First-principles data

With DFT (r2SCAN), we obtain for a Si vacancy with 4 N in place of 4 C beside it near the interface of SiO2 on the polar faces of 4H-SiC (3.2 Å into the 4H-SiC from its (0001) silicon-face interface with SiO2 (interface 1)) (remark: one site in one model; shallow levels aren't counted) a charge state of lowest formation energy for EF from Ev to Ec of 4H-SiC of 0.00 e.